Relaxed structures from a DFT study of interstitial He at the 90° Shockley partial in Si (Fd-3m)

They can include metastable forms and reference structures, such as a clean host or a free molecule. Learned potentials proposed many of the starting structures, and made any amorphous part.

The defect in the dipole's cell (HeSi576), relaxed in r2SCAN:
577
Lattice="18.8433 -18.9121 -0.0004 21.0148 18.9121 -0.0003 0 0 15.3992" pbc="T T T"
Si 23.083 -12.991 0.045
Si 18.673 -12.199 0.041
Si 25.256 -12.158 0.036
Si 11.93 -9.848 0.034
Si 14.168 -9.047 0
Si 9.705 -5.787 0.048
Si 30.72 5.793 0.046
Si 26.255 9.057 0.001
Si 28.495 9.858 0.034
Si 15.168 12.168 0.038
Si 21.753 12.213 0.042
Si 21.009 -16.151 0.105
Si 16.559 -15.343 0.096
Si 16.458 -12.984 0.05
Si 7.475 -6.655 0.053
Si 9.695 -3.371 0.069
Si 31.772 -2.892 0.133
Si 5.067 -2.748 0.112
Si 35.363 2.769 0.114
Si 8.648 2.897 0.128
Si 30.732 3.375 0.064
Si 4.341 3.569 0.103
Si 32.949 6.665 0.052
Si 17.344 12.992 0.052
Si 23.969 12.999 0.051
Si 17.253 15.34 0.129
Si 23.871 15.359 0.097
Si 19.423 16.163 0.11
Si 37.952 -0.39 0.2
Si 2.484 0.404 0.199
Si 4.741 -0.392 0.264
Si 35.7 0.419 0.282
Si 31.336 -0.612 0.53
Si 9.092 0.619 0.533
Si 29.064 -0.618 1.421
Si 11.361 0.629 1.422
Si 15.744 -0.394 1.687
Si 22.413 -0.384 1.749
Si 18.006 0.397 1.748
Si 24.675 0.407 1.688
Si 26.368 -5.923 1.84
Si 26.429 -3.585 1.8
Si 13.148 -3.472 1.822
Si 19.897 -3.539 1.823
Si 28.643 -2.899 1.783
Si 15.448 -2.74 1.815
Si 22.132 -2.733 1.813
Si 18.286 2.746 1.811
Si 24.974 2.752 1.816
Si 11.777 2.91 1.782
Si 27.275 3.483 1.822
Si 13.992 3.596 1.799
Si 20.522 3.552 1.822
Si 14.054 5.935 1.84
Si 15.294 -9.836 1.93
Si 21.946 -9.843 1.916
Si 28.52 -9.797 1.862
Si 17.525 -9.052 1.917
Si 24.142 -9.036 1.905
Si 30.737 -6.787 1.859
Si 17.558 -6.689 1.874
Si 24.163 -6.693 1.863
Si 13.084 -5.852 1.878
Si 19.791 -5.898 1.864
Si 20.631 5.911 1.864
Si 27.339 5.863 1.878
Si 16.26 6.704 1.863
Si 22.864 6.702 1.874
Si 9.687 6.799 1.858
Si 16.281 9.048 1.907
Si 22.898 9.065 1.918
Si 11.904 9.809 1.863
Si 25.13 9.848 1.93
Si 18.479 9.851 1.92
Si 17.698 -16.14 2.029
Si 19.894 -15.347 2.022
Si 13.091 -13.013 1.984
Si 19.787 -12.991 1.972
Si 15.319 -12.206 1.969
Si 21.985 -12.197 1.963
Si 10.814 -9.024 1.959
Si 10.827 -6.619 1.961
Si 32.916 -5.982 1.969
Si 6.318 -5.886 1.984
Si 32.856 -3.651 2.044
Si 6.245 -3.514 2.023
Si 34.985 -2.759 2.048
Si 8.466 -2.648 2.03
Si 31.96 2.658 2.028
Si 5.44 2.769 2.039
Si 34.18 3.528 2.023
Si 7.569 3.661 2.04
Si 7.508 5.993 1.967
Si 29.598 6.628 1.959
Si 29.61 9.033 1.959
Si 18.444 12.203 1.969
Si 25.107 12.219 1.97
Si 20.64 13.004 1.974
Si 20.537 15.36 2.026
Si 22.734 16.153 2.031
Si 1.415 -0.399 2.118
Si 39.022 0.412 2.117
Si 34.621 -0.411 2.213
Si 5.809 0.422 2.212
Si 8.088 -0.311 2.393
Si 32.339 0.32 2.39
Si 12.374 -0.304 3.417
Si 28.049 0.314 3.416
Si 25.754 -0.395 3.587
Si 14.668 0.406 3.587
Si 29.648 -3.747 3.733
Si 16.55 -3.537 3.747
Si 23.2 -3.528 3.74
Si 18.811 -2.748 3.744
Si 25.422 -2.738 3.716
Si 12.024 -2.645 3.739
Si 19.082 -0.397 3.68
Si 21.338 0.411 3.68
Si 14.998 2.75 3.716
Si 28.4 2.656 3.738
Si 21.609 2.762 3.744
Si 17.221 3.541 3.74
Si 23.871 3.55 3.747
Si 10.774 3.758 3.733
Si 18.638 -9.84 3.847
Si 25.226 -9.824 3.835
Si 14.168 -9.045 3.85
Si 20.853 -9.047 3.836
Si 27.422 -9.049 3.789
Si 14.197 -6.665 3.808
Si 20.883 -6.688 3.793
Si 27.424 -6.728 3.769
Si 29.643 -6.052 3.772
Si 16.451 -5.9 3.793
Si 23.098 -5.885 3.783
Si 17.325 5.897 3.783
Si 23.971 5.912 3.794
Si 10.78 6.063 3.771
Si 12.999 6.74 3.77
Si 19.54 6.699 3.794
Si 26.226 6.677 3.808
Si 13.002 9.06 3.79
Si 19.572 9.056 3.838
Si 15.199 9.835 3.837
Si 21.786 9.852 3.848
Si 16.557 -15.346 3.945
Si 16.457 -12.986 3.9
Si 23.084 -12.99 3.894
Si 18.672 -12.2 3.891
Si 25.256 -12.157 3.885
Si 11.929 -9.845 3.883
Si 7.475 -6.656 3.904
Si 9.705 -5.787 3.898
Si 9.696 -3.371 3.919
Si 30.73 3.381 3.917
Si 30.719 5.797 3.897
Si 32.948 6.669 3.901
Si 26.256 9.057 3.851
Si 28.495 9.857 3.884
Si 15.169 12.169 3.888
Si 21.755 12.212 3.893
Si 17.342 13.002 3.897
Si 23.97 12.999 3.901
Si 23.873 15.359 3.947
Si 21.01 -16.15 3.955
Si 31.775 -2.886 3.98
Si 5.069 -2.748 3.962
Si 37.948 -0.391 4.047
Si 2.488 0.405 4.046
Si 35.36 2.761 3.958
Si 8.649 2.897 3.978
Si 4.343 3.569 3.953
Si 17.242 15.355 3.959
Si 19.419 16.163 3.957
Si 4.743 -0.392 4.113
Si 35.689 0.405 4.109
Si 31.334 -0.607 4.382
Si 9.092 0.619 4.383
Si 29.063 -0.618 5.272
Si 11.361 0.629 5.272
Si 15.744 -0.394 5.537
Si 24.678 0.407 5.536
Si 26.43 -3.585 5.649
Si 28.645 -2.899 5.631
Si 22.415 -0.384 5.598
Si 18.006 0.397 5.598
Si 11.777 2.911 5.632
Si 13.992 3.597 5.649
Si 28.52 -9.797 5.712
Si 30.737 -6.787 5.708
Si 17.558 -6.689 5.723
Si 24.163 -6.692 5.712
Si 13.084 -5.852 5.728
Si 19.791 -5.898 5.713
Si 26.369 -5.923 5.689
Si 13.148 -3.472 5.672
Si 19.898 -3.539 5.672
Si 15.448 -2.74 5.666
Si 22.133 -2.733 5.66
Si 18.286 2.746 5.661
Si 24.974 2.752 5.665
Si 27.276 3.483 5.672
Si 20.522 3.552 5.673
Si 14.054 5.935 5.69
Si 20.631 5.911 5.715
Si 27.339 5.863 5.728
Si 16.259 6.705 5.713
Si 22.864 6.702 5.724
Si 9.687 6.799 5.708
Si 11.904 9.809 5.713
Si 13.091 -13.01 5.831
Si 19.788 -12.991 5.821
Si 15.319 -12.205 5.818
Si 21.985 -12.196 5.813
Si 15.294 -9.835 5.779
Si 21.947 -9.842 5.766
Si 17.526 -9.052 5.766
Si 10.814 -9.023 5.81
Si 24.143 -9.036 5.754
Si 10.827 -6.619 5.811
Si 32.916 -5.98 5.818
Si 6.319 -5.886 5.834
Si 7.508 5.993 5.816
Si 29.597 6.629 5.81
Si 16.281 9.049 5.757
Si 29.61 9.034 5.81
Si 22.898 9.065 5.768
Si 25.13 9.848 5.781
Si 18.478 9.853 5.767
Si 18.442 12.207 5.814
Si 25.107 12.219 5.82
Si 20.639 13.004 5.823
Si 17.698 -16.138 5.876
Si 19.895 -15.346 5.871
Si 32.855 -3.648 5.892
Si 6.246 -3.514 5.873
Si 34.985 -2.757 5.89
Si 8.466 -2.648 5.88
Si 31.961 2.661 5.878
Si 5.44 2.769 5.888
Si 34.18 3.532 5.866
Si 7.569 3.661 5.89
Si 20.535 15.36 5.873
Si 22.732 16.153 5.879
Si 1.418 -0.398 5.963
Si 39.027 0.414 5.96
Si 34.62 -0.409 6.053
Si 5.809 0.422 6.062
Si 8.088 -0.311 6.242
Si 32.339 0.323 6.24
Si 12.374 -0.303 7.267
Si 28.049 0.313 7.268
Si 25.753 -0.395 7.437
Si 14.668 0.407 7.437
Si 19.082 -0.398 7.529
Si 21.337 0.41 7.529
Si 27.422 -9.049 7.639
Si 20.883 -6.688 7.643
Si 27.423 -6.729 7.619
Si 29.642 -6.052 7.621
Si 16.452 -5.9 7.643
Si 23.097 -5.885 7.632
Si 29.647 -3.748 7.582
Si 16.551 -3.537 7.596
Si 23.197 -3.528 7.588
Si 18.812 -2.749 7.593
Si 25.418 -2.738 7.563
Si 12.024 -2.645 7.589
Si 28.4 2.655 7.589
Si 14.998 2.75 7.566
Si 21.61 2.761 7.594
Si 17.221 3.541 7.59
Si 23.872 3.549 7.596
Si 10.774 3.758 7.583
Si 17.325 5.898 7.633
Si 23.971 5.912 7.644
Si 10.78 6.063 7.621
Si 12.999 6.741 7.619
Si 19.539 6.702 7.644
Si 13.002 9.061 7.64
Si 16.459 -12.981 7.749
Si 23.084 -12.991 7.744
Si 18.674 -12.197 7.74
Si 25.256 -12.158 7.735
Si 11.93 -9.847 7.734
Si 18.639 -9.838 7.696
Si 25.225 -9.824 7.684
Si 14.169 -9.046 7.7
Si 20.853 -9.046 7.685
Si 14.197 -6.665 7.658
Si 9.705 -5.786 7.748
Si 30.719 5.796 7.747
Si 26.226 6.677 7.658
Si 19.571 9.06 7.688
Si 26.256 9.058 7.701
Si 15.198 9.837 7.687
Si 21.786 9.853 7.698
Si 28.495 9.858 7.734
Si 15.167 12.171 7.739
Si 21.753 12.213 7.743
Si 17.342 12.999 7.744
Si 21.009 -16.15 7.804
Si 16.561 -15.339 7.793
Si 7.475 -6.655 7.754
Si 9.695 -3.37 7.769
Si 31.773 -2.887 7.829
Si 5.067 -2.748 7.811
Si 35.364 2.777 7.8
Si 8.649 2.897 7.828
Si 30.731 3.38 7.768
Si 4.342 3.569 7.803
Si 32.95 6.666 7.752
Si 23.969 12.999 7.751
Si 17.243 15.35 7.8
Si 23.871 15.359 7.796
Si 19.418 16.164 7.805
Si 37.959 -0.388 7.889
Si 2.485 0.405 7.896
Si 35.712 0.428 7.925
Si 4.742 -0.391 7.963
Si 31.335 -0.607 8.232
Si 9.091 0.619 8.233
Si 29.063 -0.62 9.124
Si 11.361 0.629 9.122
Si 15.744 -0.394 9.386
Si 22.413 -0.384 9.447
Si 18.006 0.397 9.448
Si 24.675 0.406 9.385
Si 26.366 -5.926 9.539
Si 26.42 -3.587 9.495
Si 13.148 -3.472 9.522
Si 19.899 -3.539 9.522
Si 28.633 -2.901 9.475
Si 15.448 -2.74 9.515
Si 22.134 -2.733 9.511
Si 18.286 2.746 9.511
Si 24.974 2.751 9.515
Si 11.777 2.911 9.482
Si 27.276 3.483 9.521
Si 13.992 3.597 9.499
Si 20.522 3.552 9.522
Si 14.054 5.936 9.54
Si 15.294 -9.836 9.629
Si 21.945 -9.843 9.615
Si 28.52 -9.797 9.562
Si 17.526 -9.052 9.616
Si 24.141 -9.038 9.604
Si 30.738 -6.785 9.558
Si 17.558 -6.689 9.573
Si 24.161 -6.694 9.562
Si 13.084 -5.853 9.578
Si 19.791 -5.898 9.563
Si 20.631 5.911 9.564
Si 27.339 5.863 9.578
Si 16.259 6.705 9.563
Si 22.864 6.702 9.574
Si 9.687 6.799 9.557
Si 16.281 9.05 9.606
Si 22.898 9.065 9.618
Si 11.904 9.811 9.563
Si 25.13 9.848 9.63
Si 18.477 9.858 9.618
Si 17.697 -16.138 9.726
Si 19.894 -15.346 9.721
Si 13.093 -13.016 9.682
Si 19.787 -12.991 9.671
Si 15.319 -12.206 9.669
Si 21.984 -12.197 9.662
Si 10.814 -9.024 9.66
Si 10.827 -6.619 9.661
Si 32.916 -5.972 9.668
Si 6.318 -5.886 9.684
Si 32.848 -3.639 9.749
Si 6.245 -3.513 9.723
Si 34.992 -2.745 9.72
Si 8.466 -2.648 9.73
Si 31.962 2.656 9.728
Si 5.439 2.769 9.738
Si 34.183 3.524 9.72
Si 7.568 3.661 9.74
Si 7.508 5.992 9.666
Si 29.598 6.628 9.661
Si 29.61 9.033 9.66
Si 18.439 12.213 9.667
Si 25.106 12.219 9.67
Si 20.638 13.006 9.673
Si 20.533 15.363 9.723
Si 22.731 16.154 9.729
Si 1.414 -0.397 9.814
Si 39.023 0.415 9.812
Si 34.661 -0.374 9.86
Si 5.807 0.422 9.912
Si 8.087 -0.311 10.092
Si 32.351 0.319 10.085
Si 12.374 -0.303 11.117
Si 28.041 0.315 11.115
Si 25.748 -0.396 11.285
Si 14.668 0.407 11.287
Si 29.595 -3.773 11.433
Si 16.551 -3.537 11.446
Si 23.199 -3.529 11.44
Si 18.812 -2.749 11.443
Si 25.42 -2.739 11.416
Si 12.024 -2.645 11.439
Si 19.082 -0.398 11.379
Si 21.338 0.41 11.379
Si 28.4 2.655 11.438
Si 14.998 2.75 11.415
Si 21.609 2.761 11.443
Si 17.221 3.541 11.439
Si 23.871 3.549 11.446
Si 10.774 3.758 11.432
Si 18.638 -9.839 11.546
Si 25.22 -9.829 11.534
Si 27.416 -9.057 11.489
Si 14.168 -9.047 11.55
Si 20.853 -9.047 11.535
Si 14.197 -6.666 11.508
Si 20.883 -6.688 11.493
Si 27.413 -6.74 11.469
Si 29.631 -6.072 11.472
Si 16.451 -5.9 11.493
Si 23.097 -5.885 11.482
Si 17.325 5.898 11.482
Si 23.971 5.912 11.493
Si 10.78 6.063 11.47
Si 12.999 6.741 11.469
Si 19.539 6.701 11.493
Si 26.226 6.677 11.507
Si 13.002 9.062 11.49
Si 19.571 9.06 11.537
Si 15.198 9.839 11.535
Si 21.785 9.853 11.548
Si 16.559 -15.343 11.645
Si 16.458 -12.985 11.599
Si 23.082 -12.993 11.594
Si 18.673 -12.199 11.59
Si 25.254 -12.161 11.585
Si 11.93 -9.849 11.583
Si 7.475 -6.655 11.603
Si 9.705 -5.787 11.598
Si 9.695 -3.371 11.618
Si 30.732 3.376 11.618
Si 30.72 5.793 11.597
Si 32.95 6.664 11.602
Si 26.255 9.057 11.55
Si 28.495 9.858 11.584
Si 15.167 12.173 11.587
Si 21.753 12.214 11.592
Si 17.339 13.013 11.596
Si 23.968 13 11.601
Si 23.87 15.36 11.646
Si 21.007 -16.151 11.654
Si 31.703 -2.925 11.682
Si 5.066 -2.748 11.661
Si 37.956 -0.385 11.745
Si 2.482 0.404 11.747
Si 35.365 2.762 11.66
Si 8.648 2.897 11.677
Si 4.34 3.567 11.653
Si 17.237 15.368 11.658
Si 19.418 16.167 11.656
He 33.76 -1.647 11.753
Si 4.739 -0.391 11.813
Si 35.703 0.409 11.806
Si 31.304 -0.621 12.08
Si 9.091 0.619 12.083
Si 29.048 -0.614 12.973
Si 11.361 0.629 12.971
Si 15.744 -0.394 13.236
Si 24.676 0.406 13.236
Si 28.631 -2.898 13.338
Si 22.414 -0.385 13.298
Si 18.006 0.397 13.298
Si 11.777 2.911 13.331
Si 13.992 3.597 13.348
Si 28.519 -9.799 13.412
Si 30.736 -6.789 13.41
Si 17.558 -6.69 13.423
Si 24.161 -6.694 13.413
Si 13.084 -5.853 13.428
Si 19.791 -5.899 13.413
Si 26.366 -5.925 13.39
Si 26.419 -3.586 13.354
Si 13.148 -3.472 13.372
Si 19.898 -3.539 13.372
Si 15.448 -2.74 13.365
Si 22.134 -2.734 13.361
Si 18.286 2.746 13.361
Si 24.974 2.751 13.365
Si 27.275 3.482 13.371
Si 20.522 3.552 13.372
Si 14.054 5.936 13.389
Si 20.631 5.911 13.413
Si 27.339 5.863 13.428
Si 16.259 6.705 13.412
Si 22.864 6.702 13.423
Si 9.686 6.798 13.408
Si 11.903 9.807 13.413
Si 13.092 -13.018 13.533
Si 19.787 -12.991 13.522
Si 15.318 -12.208 13.518
Si 21.984 -12.197 13.513
Si 15.294 -9.837 13.479
Si 21.945 -9.843 13.466
Si 17.525 -9.053 13.466
Si 10.814 -9.025 13.509
Si 24.141 -9.038 13.455
Si 10.827 -6.62 13.51
Si 32.915 -5.98 13.519
Si 6.318 -5.886 13.534
Si 7.507 5.992 13.516
Si 29.598 6.628 13.509
Si 16.281 9.05 13.455
Si 29.61 9.033 13.509
Si 22.898 9.065 13.467
Si 25.13 9.848 13.48
Si 18.477 9.857 13.466
Si 18.44 12.212 13.513
Si 25.106 12.219 13.519
Si 20.638 13.006 13.523
Si 17.697 -16.139 13.578
Si 19.894 -15.347 13.572
Si 32.85 -3.648 13.593
Si 6.245 -3.513 13.573
Si 35.002 -2.769 13.63
Si 8.466 -2.648 13.58
Si 31.963 2.644 13.577
Si 5.439 2.768 13.588
Si 34.182 3.521 13.571
Si 7.568 3.66 13.59
Si 20.533 15.362 13.573
Si 22.731 16.153 13.58
Si 1.413 -0.398 13.667
Si 39.021 0.414 13.667
Si 34.654 -0.404 13.788
Si 5.806 0.422 13.762
Si 8.087 -0.311 13.942
Si 32.348 0.3 13.932
Si 12.375 -0.304 14.966
Si 28.043 0.315 14.97
Si 25.749 -0.395 15.138
Si 14.668 0.407 15.136
Si 19.082 -0.398 15.229
Si 21.338 0.41 15.229
Si 27.421 -9.05 15.339
Si 20.883 -6.688 15.343
Si 27.422 -6.73 15.319
Si 29.641 -6.053 15.322
Si 16.451 -5.9 15.343
Si 23.096 -5.885 15.333
Si 29.644 -3.748 15.284
Si 16.551 -3.537 15.296
Si 23.196 -3.529 15.292
Si 18.812 -2.749 15.293
Si 25.416 -2.738 15.27
Si 12.024 -2.645 15.288
Si 28.399 2.656 15.288
Si 14.998 2.75 15.265
Si 21.609 2.761 15.293
Si 17.221 3.541 15.289
Si 23.871 3.549 15.296
Si 10.774 3.758 15.282
Si 17.324 5.898 15.332
Si 23.971 5.912 15.343
Si 10.78 6.063 15.32
Si 12.999 6.74 15.319
Si 19.539 6.701 15.343
Si 13.001 9.059 15.34
Si 18.638 -9.839 15.397
Si 25.224 -9.825 15.384
Si 20.852 -9.047 15.386
Si 14.197 -6.666 15.357
Si 26.226 6.677 15.357
Si 19.571 9.06 15.386
Si 15.198 9.835 15.386
Si 21.786 9.853 15.397
